Computed values

- W$_{2}$Se$_{3}$Te (space group P3m1, no. 156), +2% (0001) biaxial strain: HSE06@PBE calculated bandgap energy 1.1 eV
- Sb$_{5}$Sn (space group R32, no. 155): r2SCAN (remark: doubtful: it includes the strain energy of another functional's geometry) ΔH$_{f}$ 0.4 eV/atom
- BaPtSi (space group P213): PBE (remark: doubtful: it includes the strain energy of another functional's geometry) ΔH$_{f}$ -0.9 eV/atom
- Pb$_{5}$S$_{3}$Te$_{2}$ (space group R-3m, no. 166), -1.6% (0001) biaxial strain: PBE direction-averaged hole mass m$_{h}$ (harmonic mean) 0.125 mₑ, E(ε) − E(0) 3.652 meV per atom, mean in-plane stress (negative in compression) -1.222 GPa